Calculated properties

H-transfer step from adsorbed CH3CH2C(O)CHCHCHCH to the Ir(111) surface, CH3CH2C(O)CHCHCHCH* → CH3CHC(O)CHCHCHCH* + H*; optB88-vdW//rev-vdW-DF2 (remark: not checked against measurements); reaction energy at infinite separation of the adsorbed species -0.34 eV
cyclo[C(CH2CH3)(O)CCHCHCHCH] adsorbed on Mo(321); optB88-vdW//rev-vdW-DF2 (remark: the same calculation in rev-vdW-DF2 missed its lab check); formation energy referenced to gas-phase CH4, H2O and H2 5.11 eV
Cl-capped (001) face of silicon with 2×1 periodicity, band of the antisymmetric Si-Cl stretch of Cl bonded to Si (2 modes per cell) at the reacting site after the step SiCl2(g) + Cl* → SiCl3* (at a surface Ge atom next to Si), 2.4 nm² surface cell; DFT (PBEsol) (remark: the product may have lower forms); mean harmonic wavenumber weighted by IR intensity 578 cm⁻¹
a-HfO2 with an OH site density of 6.7 sites/nm², tetrakis(dimethylamido)hafnium adsorbed on a full inhibitor layer of benzenethiol (bound by PhSH + OH* → C6H5S* + H2O; 4.2 per nm²), surface cell area 1.19 nm²; HSE06-D3(BJ)//r²SCAN+rVV10 (remark: not checked against measurements; one patch of a glass that a learned potential made); non-dissociative adsorption energy (negative if bound) -0.83 eV
formation of cyclo[C(CHCH2)CHCHCHCH]* and H* from cyclo[C(CHCH3)CHCHCHCH]* on the Rh(211) facet; harmonic transition-state theory on optB88-vdW//rev-vdW-DF2 (remark: the same calculation in rev-vdW-DF2 missed its lab check on barriers); log₁₀ of the forward rate constant k_f (s⁻¹) at 200 °C 8.6; log₁₀ of the forward rate constant k_f (s⁻¹) at 300 °C 9.3; log₁₀ of the forward rate constant k_f (s⁻¹) at 400 °C 9.8; log₁₀(k_−1/s⁻¹), reverse step, per site with θ = 1 for each reacting adsorbate, T = 300 °C 6.0; log₁₀ of the surface reaction probability per collision from the gas phase at 300 °C 0.0
perovskite-phase KTaO3, film orientation: (001), biaxial strain: -3%, SG: P4mm; DFT (PBEsol) (remark: not checked against measurements; functionals give different space groups); strain energy E_strain relative to the zero-stress cell 165.9 meV per formula unit; mean in-plane stress (positive for tension) -13.2 GPa
PtAl2 intermetallic [Fm-3m], 1/2[110](001) slip, interlayer distance across the slip plane: 1.48 Å; r2SCAN meta-GGA (remark: not checked against measurements); unstable stacking fault energy γ_usf with relaxation only normal to the slip plane 2076 mJ/m²; normalized displacement at the GSFE curve maximum, with atoms relaxed only normal to the fault plane 0.5; ideal shear strength (atoms relaxed only normal to the slip plane) 14.49 GPa
L12 Al3Sc(111) / CsCl-type IrAl(110) junction, stack given from the bottom upwards, 5:12 matched surface cells, coherency strain up to 1.8%, azimuthal misorientation 19° between successive crystals' close-packed rows; LAK + Landauer transport (remark: the same calculation in r2SCAN missed its lab check on sharp joins of pure metals; an idealized interface; a layer is distorted or partly rebuilt); area-normalized resistance 6.27 fΩ m²; average interface reflection coefficient for electrons coming from the Al3Sc below 79.2 %; mean backscattering probability for electrons from the upper IrAl 61.4 %; areal Landauer conductance 0.1122 ×10¹⁵ S/m²
gaseous Ti(NMe2), name: (dimethylamido)titanium; ωB97M-V without VV10//ωB97X-D3(BJ) (remark: a ground state's spin is unsure); total dipole moment 0.37 D
non-crystalline ZrSiO4, reaction Zr-O + H2O → Zr-OH + H-O of one molecule with one Zr-O bond, one representative bond, d(Zr–O) = 2.12 Å, forming ∠Zr–O–Zr = 109° and 132°, attacked Zr bound to 7 O, leaving O to 3 Zr; r²SCAN+rVV10 (remark: a learned potential made the glass; other bonds change too; rough, as the saddle's unstable mode wasn't resolved; the attacked bond doesn't fully break; includes a lasting rearrangement of the glass); zero-point energy correction to the transition-state energy relative to the free gas and the empty glass 0.10 eV
hydrolytic cleavage of the molybdenum–oxygen bond of the MoO3 model compound MoO2(OH)-OMoO2OH by H3O⁺ in aqueous acid, 3 additional explicit water molecules, 1 M etchant, hydrolysis; r²SCAN-D4/SMD//B3LYP-D4 (remark: this method missed its lab check; in ωB97M-V/SMD it lies below a neighboring minimum, so is no barrier from that side; probably too high, as the hydronium must stay beside the bond; includes the metal's uptake of water; the metal may hold too few waters; forms with a further bridge, which can be much lower, were left out); ΔG‡ (Mo–O cleavage, 25 °C, vs. separated reactants) 47.7 kJ mol⁻¹
cubic SrTiO3 [Pm-3m], C on Ti's site, with the pure elements as reservoirs; HSE06 hybrid DFT (remark: a hybrid suits this metal reservoir poorly; not checked against measurements); defect formation energy at mid-gap 7.18 eV; most stable charge state with the Fermi level at midgap 0.00 e; E_form at the VBM (q = +4) 3.04 eV; E_form at the VBM (q = 0) 7.18 eV